When CoFe₂LaC (P4/mmm) is calculated with rVV10, the average DOS within approximately ±0.2 eV of the Fermi level is 0.915 states/eV per atom and the spin polarization near E_F is -62.90 %.

When In₅Ni₂ (C2/m) is calculated with r²SCAN, the average DOS within approximately ±0.2 eV of the Fermi level is 0.463 states/eV per atom.

When Nb3InC (Cmcm) is calculated with LDA, the average DOS within approximately ±0.2 eV of the Fermi level is 0.544 states/eV per atom.

We ran LDA on SrGe₂P₂ (R3̄m) (+1.5% strain along the [0001] axis, no transverse cell relaxation) and found that its average DOS within approximately ±0.2 eV of the Fermi level is 0.072 states/eV per atom.

When HfPtTe4 (P2/m) (on the lattice of TiPtTe4) is calculated with rev-vdW-DF2, the average DOS within approximately ±0.2 eV of the Fermi level is 0.403 states/eV per atom.

When Lu₃CP (Cmcm) (lattice parameters set to Sc₃CP values) is calculated with r²SCAN, the average DOS within approximately ±0.2 eV of the Fermi level is 0.605 states/eV per atom, the Hill-averaged shear modulus G_H is 80.12 GPa, the E_Hill is 206.6 GPa, the VRH Poisson's ratio is 0.289, the polycrystalline longitudinal elastic wave velocity v_l is 4.882 km/s and the v_t (polycrystal) is 2.659 km/s.

When AlFeRu₂ (Fm3̄m) (+0.8% (110) biaxial strain) is calculated with GGA-PBEsol (remark: not the ground state), the average DOS within approximately ±0.2 eV of the Fermi level is 0.727 states/eV per atom, the average v_F is 3.148 10⁵ m/s, the spin polarization near E_F is 57.99 %, the maximum spin magnetic moment on a single atom is 2.624 μ_B, the MAE (positive for easy axis) is 0.003 meV atom⁻¹ and the magnetocrystalline anisotropy energy per unit volume (positive values favor an easy axis) is 0.043 MJ/m³.

When Al₃AgNi₂Y₃ (P6̄2m) is calculated with OFR2, the average DOS within approximately ±0.2 eV of the Fermi level is 0.720 states/eV per atom.